Simulation summary

Task: estimate the r2SCAN with semicore states result for an O atom (bonded to 4 In at 2.18 to 2.32 Å) in amorphous In-Ga-O with In:Ga = 3:1 (sample 2, generated by quenching, no defect introduced) (remark: such values missed their lab check; a learned potential made the glass).
Answer: quadrupole coupling C_Q of ¹⁷O 3.41 MHz

Q: What does ωB97M-V//PBE0-D3(BJ) give for the gas-phase reaction AlMe2Cl(py) → AlMe2Cl + pyridine (py: pyridine) (remark: this method missed its lab check)?
A: The bond dissociation enthalpy at 298 K is 124.8 kJ/mol, the Gibbs energy of reaction at 298 K and 1 bar is 74 kJ/mol, the Gibbs energy of reaction at 500 K and 1 bar is 39 kJ/mol and the Gibbs energy of reaction at 700 K and 1 bar is 5 kJ/mol.

Q: What does hybrid DFT (HSE06) give for a vacancy of Al in alpha-Al2O3 (space group R-3c) (charge +3, spin 2, about C1 symmetry, nucleus: O with 3 Al at 1.88 to 1.96 Å, with the most spin, mean of 3 alike) (remark: a lower, rearranged state exists; the state is in doubt; the ground state is unsure)?
A: The principal ¹⁷O hyperfine value (smallest in size) is 16.3 MHz, the principal ¹⁷O hyperfine value (middle in size) is 17.6 MHz, the principal ¹⁷O hyperfine value (largest in size) is -74.3 MHz and the core-polarization part of the isotropic ¹⁷O hyperfine coupling is 26.0 MHz.

Task: estimate the binary-encounter-Bethe (BEB) theory on Hartree-Fock orbitals with an ωB97M-V threshold result for gaseous Sn(OtBu)2 (name: bis(tert-butoxo)tin) (remark: not checked against measurements).
Answer: peak total electron-impact ionization cross section 27.5 Å² and electron energy at the peak of the ionization cross section 77 eV

Q: What does r2SCAN+rVV10 give for a shorted capacitor of tetragonal (P4mm) BaTiO3 (001) between IrO2-ended SrIrO3(001) electrodes (17 cation planes thick, ending in BaO, cubic perovskite SrIrO3 strained to fit the film, abrupt single-domain model, planes counted from the interface that the polarization points away from) (remark: not checked against measurements)?
A: The mean cation Bader charge in cation plane 13 is 1.56 e, the mean cation Bader charge in cation plane 14 is 2.30 e, the mean cation Bader charge in cation plane 15 is 1.56 e, the mean cation Bader charge in cation plane 16 is 2.29 e and the mean cation Bader charge in cation plane 17 is 1.56 e.

Task: estimate the DLPNO-CCSD(T)/CBS//B3LYP-D4 plus ωB97M-V/SMD solvation with no outer waters and a literature proton hydration energy result for the aqueous equilibrium HCl ⇌ Cl⁻ + H⁺ (remark: the same calculation in ωB97M-V/SMD missed its lab check; the method's mean absolute error on like measurements is 3.2 log units).
Answer: pKa at 25 °C 1.1

Q: What does ωB97X-D3(BJ) give for gaseous SiH2(tBu)⁺ (singlet, cation of: (tert-butyl)dihydridosilicon)?
A: The Hirshfeld charge on the Si atom is 0.59 e, the Hirshfeld charge on each lone H on the central Si is 0.00 e and the Hirshfeld charge on the tert-butyl ligand is 0.42 e.

Task: estimate the hybrid DFT (HSE06) result for the point defect C_B in Al7BN8 (space group Cm) (chemically ordered alloy) (remark: this method missed its lab check on levels).
Answer: zero phonon line (hole capture at charge 0) 3.13 eV, relaxation energy (hole capture at charge 0) 0.90 eV, mean phonon energy (hole capture at charge 0) 94 meV, lower bound on the Huang Rhys factor (hole capture at charge 0) 9.5, classical barrier to nonradiative capture (hole capture at charge 0) 1.38 eV and emission peak if radiative (hole capture at charge 0) 2.23 eV